Calculated properties

* wurtzite ZnS (P63mc), neutral Cu at an interstitial site (Cu_i), 36-atom supercell, S-rich conditions: r²SCAN E_f 3.1 eV
* SnAgNb4C2 (P-6m2), neutral Ag vacancy (V_Ag), supercell size: 32 atoms: HSE06 DOS within ~0.4 eV of E_F 0.436 states/eV per atom